Simulation summary

crystal  space group  system  theory  remark  result
CH3NH2* → CH3NH* + H* step on the Si-terminated PtSi(011) slab (axes b < a < c)  -  -  rev-vdW-DF2  not checked against measurements  reaction energy for separately adsorbed reactants and products -0.49 eV
MoPt2 intermetallic  Immm  -  HSE06  not checked against measurements; the lattice has imaginary phonons at 295 K in one or more functionals  A_FS (sum of spin-up and spin-down) 35.5 Å⁻²; mean Fermi velocity v_F 7.36 ×10⁵ m/s; electronic density of states at the Fermi energy, N(E_F) 0.512 states/(eV atom)
interstitial C at the coincidence interface of Al-terminated θ-CuAl2(001) with O-terminated α-quartz SiO2(0001)  -  1 solute per 1.08 nm², 3:5 surface unit cell match, twist angle 15°, SiO2 strain 3.5% and -0.4%  RPBE  the same calculation in r2SCAN missed its lab check; an idealized interface, with no sites tried inside the SiO2; the partner has distorted; the conductor would break within itself first; the fracture surfaces are metastable; the bare oxygen-rich face may have a lower form  Δ(2γ_int) per solute atom in the Rice-Wang model, solute on the CuAl2 fracture surface (negative = embrittling) 0.81 eV
monoclinic hafnium oxide  P21/c  vacant O site, charge +1, spin 1/2, on the O site with 3 Hf at a mean 2.08 Å, about C1 symmetry, nucleus: O with 3 Hf at 2.05 to 2.11 Å, 3.65 Å from the atom with the most spin  r2SCAN on HSE06 geometries  -  ¹⁷O C_Q 0.76 MHz; atomic spin population (Voronoi partitioning) 0.043 electrons
dissociative attachment process e + GeF(OH)2 → F + Ge(OH)2⁻ in the gas phase  -  -  ωB97M-V//ωB97X-D3(BJ)  not checked against measurements  thermochemical threshold at 0 K 3.00 eV
oxygen interstitial (O_i) in amorphous In-Zn oxide with In:Zn = 1:2  -  at a site where it rests at charge 0 as a peroxide ion, with O bonded to Zn at 1.94 Å, In at 2.29 Å, In at 2.55 Å, and O bonded to Zn at 1.99 Å, In at 2.18 Å  HSE06  a learned potential made the glass; not checked against measurements, and a related check on crystals missed; one site in one model  (0/2-) thermodynamic transition level above the valence band edge 1.10 eV
pristine am-InGaZnO4 surface  -  Si atom (in C6H16NSi; bonded to 2 H and N, and to O of the surface) of reacted SiH3(NiPr2) (split into C6H16NSi (on Ga and O) and H (on Zn)), at a coverage of 0.86/nm²  r2SCAN on r2SCAN+rVV10 geometries  one small patch, and a learned potential made the glass; other products may be lower  initial-state Bader charge of Si (no core hole) 2.87 e; Bader charge of Si with the core hole (hole charge included) 2.46 e; adsorbate Bader electron gain in the core-hole state (overstates charge transfer) 0.32
CH3O adsorbed on Ir(211)  -  -  rev-vdW-DF2  this method missed its lab check  formation energy E_f with respect to gaseous CH4, H2O and H2 0.26 eV
amorphous SiO2 with 4.1 OH per nm²  -  MoO2Br2 adsorbed on a full inhibitor layer of (dimethylamino)trimethylsilane (bound by SiMe3(NMe2) + H* → SiC3H9* + C2H7N; 2.8 per nm²), less one molecule per cell,, 1.45 nm² cell  r2SCAN+rVV10  one patch of a glass that a learned potential made; the slab has a lower form  d(O_ads–Si_surf), shortest 3.19 Å; precursor Mo height relative to the top of the undisturbed layer (highest heavy atom) 0.1 Å; net QTAIM (Bader) charge of the adsorbed species 0.00 e
isolated neutral N–Sr atom pair  -  lowest-energy spin-unrestricted solution found  scalar-relativistic r2SCAN  -  ⟨S²⟩ value at R = 1 Å 0.75; ⟨S²⟩ value at R = 1.1 Å 0.75; ⟨S²⟩ value at R = 1.2 Å 0.75; ⟨S²⟩ value at R = 1.3 Å 0.75; ⟨S²⟩ value at R = 1.4 Å 0.75; ⟨S²⟩ value at R = 1.5 Å 0.75
amorphous indium gallium zinc oxide with an atomic ratio of In:Ga:Zn = 2:1:2  -  O atom (bonded to 2 In and 2 Zn; 3.20 Å from the defect) at interstitial H (charge +1; as a hydroxyl; nearest metals Zn at 2.5 Å, Zn at 2.5 Å, Zn at 2.5 Å, In at 2.6 Å and In at 2.7 Å)  r2SCAN  not checked against measurements; a learned potential made the glass; the structure isn't a minimum in HSE06; without the cell's charged background, about 0.2 eV higher per unit of positive charge; with the core hole its sign may differ  initial-state O 1s core-level binding energy shift relative to the O average in the defect-free film 0.03 eV; O 1s BE shift (initial state only, same atom, defective minus pristine) -0.17 eV
gaseous Ni(EtCp)(OH)  -  name: (ethylcyclopentadienyl)(hydroxo)nickel  ωB97M-V without VV10//ωB97X-D3(BJ)  not checked against measurements  mean static electronic polarizability ⟨α⟩ 15.7 Å^3
ruthenium (Ru)  P63/mmc  interstitial O atom at a basal edge dislocation with b = 1/3⟨11-20⟩, b = 1/3⟨11-20⟩, ξ ∥ ⟨1-100⟩, gliding on (0001), periodic images of the defect 9.3 Å apart along the line  PBEsol  the same calculation in r2SCAN missed its lab check in other metals  defect–dislocation binding energy, positive for attraction 2.64 eV
adsorbed Al atom on Al-terminated NiAl(210) (CsCl structure)  -  bulk-terminated, minimum-surface-energy termination  PBEsol  the same calculation in r2SCAN missed its lab check on pure metals' adatoms  migration barrier parallel to [001] 0.46 eV; sum of formation and migration energies for diffusion along [001], stoichiometric composition at 300 °C 1.32 eV
bilayer of WSSe (Se-W-S from the bottom) on MoSSe (S-Mo-Se from the bottom) in AbA BcB stacking  -  stacking sequence read from the bottom up, capital letters denote anions, lattice-matched by strain  LDA  not checked against measurements  van der Waals gap (distance between facing atomic planes) 3.125 Å; out-of-plane potential difference (top minus bottom, in vacuum) 11.3 mV; rigid-layer shear mode frequency 18.6 cm^-1; interlayer breathing mode of rigid layers 29.1 cm^-1
gaseous hexafluoroacetylacetone (enol) (Hhfac)  -  C atom (bonded to 3 F and C; C-F 1.32 to 1.35 Å, C-C 1.54 Å), isolated-molecule calculation  r2SCAN ΔSCF on r2SCAN+rVV10 geometries  -  vacuum-referenced C 1s core-level binding energy calibrated against one experimental peak 298.76 eV; C 1s binding energy shift relative to C bonded to 4 H in gas-phase CH4 7.92 eV; C 1s BE shift, initial-state part (reference: C bonded to 4 H in gas-phase CH4) 8.19 eV; final-state term of ΔBE(C 1s) vs. gas-phase CH4 (reference C bonded to 4 H) -0.27 eV